cinnabar (HgS) (space group P3221), +1.5% biaxial strain in the (11-20) plane, other dimensions held / HSE06+D3 / E_strain 1.054 meV/atom / mean in-plane stress (negative in compression) 0.514 GPa